First-principles data

Crystal, Space group, System, Functional, Result
GeC, P63/mmc, "neutral He interstitial, 36-atom cell", HSE06, calculated widest gap near the Fermi level 0.999 eV; calculated gap between filled and empty levels 0.999 eV
PtRh₂ (0001), P3̄m1, 19.9 Å thick film, PBEsol, work function 5.37 eV